Computed values

Ta₃GaC₂ (P6₃/mmc)
functional: PET-OMAD-S (machine-learned potential)
bulk modulus: 213 GPa

TiCuZnAl (F4̄3m)
functional: SevenNet-l3i5 (machine-learned potential)
bulk modulus: 118 GPa